Computed values

* Br$_{5}$INa$_{2}$Re, 2D sheet: HSE06 (remark: doubtful: it includes the strain energy of another functional's geometry) energy of mixing from Na2ReI6 and Na2ReBr6 as such sheets 1.905 meV/atom
* Na2ReI4Br2, sheet: r²SCAN (remark: doubtful: it includes the strain energy of another functional's geometry) energy of mixing from Na2ReI6 and Na2ReBr6 as such sheets 1.362 meV/atom